Simulation summary

O-vacancy center near the interface of a nitrided SiO₂ gate dielectric on polar-oriented 4H-SiC, 0.6 Å into the amorphous SiO2 from interface 2, the C face, (000-1), of 4H-SiC against nitrided SiO2, total charge 0, reaction: Si-C + H2O → Si-OH + H-C / RPBE (remark: one path at one site in one model; an end point may not be fully relaxed; may include a change elsewhere in the stack; the path dips below its start; not checked against measurements) / IS energy referenced to the separated reactants, neutral site and gas-phase H₂O 1.20 eV
near-interface V_O at Si(001)/SiO₂, interface model 3, 0.9 Å into the Si from interface 1, total charge 0, reaction: Si-Si + H2O → Si-OH + H-Si / RPBE (remark: one path at one site in one model; the bonds that change differ from those named; the reactants have a lower arrangement; not checked against measurements) / IS energy referenced to the separated reactants, neutral site and gas-phase H₂O 0.59 eV
V_O near the a-La₂O₃/a-SiO₂ interface, 1.2 Å into the amorphous SiO2 from interface 1, total charge 0, reaction: Si-Si + H2O → Si-OH + H-Si / HSE06 (remark: one path at one site in one model; the reactants have a lower arrangement; not checked against measurements) / IS energy referenced to the separated reactants, neutral site and gas-phase H₂O -0.06 eV
V_O near the SiO₂/Ge(001) interface, 0.5 Å into the amorphous SiO2 from interface 1, total charge 0, reaction: Si-Ge + H2O → Si-OH + H-Ge / r2SCAN (remark: one path at one site in one model; may include a change elsewhere in the stack; not checked against measurements) / IS energy referenced to the separated reactants, neutral site and gas-phase H₂O -0.42 eV / E_FS relative to neutral site + H₂O(g) -0.72 eV